Computed values

amorphous oxide of In and Zn in the atomic ratio 1:3, O atom (bonded to 2 In and 2 Zn; 3.18 Å from the defect) at interstitial H (charge +1; as a hydroxyl; nearest metals Zn at 2.4 Å, Zn at 2.4 Å, Zn at 2.6 Å, In at 2.6 Å and In at 2.9 Å) by LAK on r²SCAN geometries (remark: such values missed their lab check; a learned potential made the glass) → C_Q(¹⁷O) 2.27 MHz
amorphous In-Ga-Zn-O (In:Ga:Zn = 10:1:1), O atom (bonded to 3 In; to 4 In without the defect; 3.47 Å from the defect) at an O vacancy holding two H (charge +2; as one H on metal and a hydroxyl; the missing O was bonded to 2 In and 1 Ga; nearest metals Ga at 1.8 Å, In at 2.0 Å, In at 2.3 Å, In at 3.2 Å and In at 3.5 Å) by r2SCAN (remark: such values missed their lab check; a learned potential made the glass) → C_Q(¹⁷O) 2.33 MHz, η (EFG) 0.69
amorphous In-Ga-Zn-O (In:Ga:Zn = 3:2:1), O atom (bonded to 3 In and 1 Ga; 3.57 Å from the defect) at an O vacancy (charge +2; the missing O was bonded to 1 In, 1 Ga and 1 Zn; nearest metals Ga at 2.1 Å, Zn at 2.1 Å, In at 2.2 Å, Ga at 3.1 Å and Ga at 3.3 Å) by r2SCAN (remark: such values missed their lab check; a learned potential made the glass) → C_Q(¹⁷O) 2.46 MHz, η (EFG) 0.39
amorphous In-Ga-Zn-O (In:Ga:Zn = 1:2:1), O atom (bonded to 2 Ga and 1 Zn; 3.86 Å from the defect) at an O vacancy holding one H (charge -1; as H on metal; the missing O was bonded to 1 In and 2 Zn; nearest metals Zn at 1.7 Å, Zn at 1.9 Å, In at 2.3 Å, Ga at 3.3 Å and Ga at 3.7 Å) by HSE06 on r²SCAN geometries (remark: such values missed their lab check; a learned potential made the glass; metals trap two of the electrons, and in HSE06 such forms are almost never as stable as charge +1) → C_Q(¹⁷O) 5.78 MHz
amorphous oxide of Ga and Zn in the atomic ratio 1:5, O atom (bonded to 1 Ga and 3 Zn; 2.81 Å from the defect) at an O vacancy with one H 2.4 Å away (charge -1; as H on metal; the missing O was bonded to 4 Zn; the metals nearest to the vacant site are Zn at 1.6 Å, Zn at 1.6 Å, Zn at 1.8 Å, Zn at 2.3 Å and Zn at 3.2 Å) by r2SCAN (remark: such values missed their lab check; a learned potential made the glass; the structure isn't a minimum in HSE06; it may ionize in a larger cell; metals trap two of the electrons, and in HSE06 such forms are almost never as stable as charge +1; the sign means little, as η is near 1) → C_Q(¹⁷O) -3.18 MHz, η (EFG) 0.96
amorphous oxide of Ga and Zn in the atomic ratio 1:1, O atom (bonded to 2 Ga and 1 Zn; 3.21 Å from the defect) at an O vacancy holding one H (charge -1; as H on metal; the missing O was bonded to 2 Ga and 2 Zn; nearest metals Ga at 1.1 Å, Ga at 1.7 Å, Zn at 2.3 Å, Zn at 2.4 Å and Zn at 3.5 Å) by LAK on r²SCAN geometries (remark: such values missed their lab check; a learned potential made the glass; metals trap two of the electrons) → C_Q(¹⁷O) 5.22 MHz
amorphous Ga2O3 (a-Ga2O3), O atom (bonded to 2 Ga; 3.36 Å from the defect) at an O vacancy (charge +2; the missing O was bonded to 3 Ga; nearest metals Ga at 2.3 Å, Ga at 2.3 Å, Ga at 2.5 Å, Ga at 3.1 Å and Ga at 3.1 Å) by r2SCAN (remark: such values missed their lab check; a learned potential made the glass) → C_Q(¹⁷O) 5.94 MHz, η (EFG) 0.61
amorphous In-Ga-Zn-O (In:Ga:Zn = 4:1:1), O atom (bonded to 3 In and 1 Ga; 2.66 Å from the defect) at an O vacancy with one H 2.9 Å away (charge -1; as H on metal; the missing O was bonded to 3 In and 1 Zn; the metals nearest to the vacant site are In at 1.9 Å, In at 2.1 Å, Zn at 2.2 Å, In at 2.2 Å and In at 3.6 Å) by LAK on r²SCAN geometries (remark: such values missed their lab check; a learned potential made the glass; it may ionize in a larger cell; metals trap two of the electrons, and in HSE06 such forms are almost never as stable as charge +1) → C_Q(¹⁷O) 3.11 MHz
amorphous oxide of In and Ga in the atomic ratio 1:2, O atom (bonded to 2 In and 1 Ga at 1.81 to 2.35 Å), defect-free, quenched sample 7 by HSE06 on r²SCAN geometries (remark: such values missed their lab check; a learned potential made the glass; the sign means little, as η is near 1) → C_Q(¹⁷O) 4.80 MHz
amorphous InGaZnO4 (a-InGaZnO4), O atom (bonded to 3 In and 1 Ga; 3.61 Å from the defect) at an O vacancy with one H 2.3 Å away (charge -1; as H on metal; the missing O was bonded to 3 In and 1 Ga; the metals nearest to the vacant site are In at 1.9 Å, In at 1.9 Å, Ga at 2.1 Å, In at 2.6 Å and Ga at 3.6 Å) by HSE06 on r²SCAN geometries (remark: such values missed their lab check; a learned potential made the glass; it may ionize in a larger cell; metals trap two of the electrons, and in HSE06 such forms are almost never as stable as charge +1) → C_Q(¹⁷O) -2.62 MHz
amorphous In-Zn oxide (In:Zn = 1:5), O atom (bonded to 1 In and 3 Zn; 3.68 Å from the defect) at an O vacancy (charge 0; the missing O was bonded to 4 Zn; nearest metals Zn at 1.7 Å, Zn at 1.8 Å, Zn at 1.9 Å, Zn at 2.1 Å and Zn at 3.2 Å) by LAK on r²SCAN geometries (remark: such values missed their lab check; a learned potential made the glass; it may ionize in a larger cell) → C_Q(¹⁷O) 3.15 MHz
amorphous oxide of Ga and Zn in the atomic ratio 5:1, O atom (bonded to 3 Ga; 3.04 Å from the defect) at interstitial H (charge +1; as a hydroxyl; nearest metals Ga at 2.3 Å, Zn at 2.3 Å, Ga at 2.7 Å, Ga at 3.0 Å and Ga at 3.6 Å) by r2SCAN (remark: such values missed their lab check; a learned potential made the glass) → C_Q(¹⁷O) 5.65 MHz, η (EFG) 0.46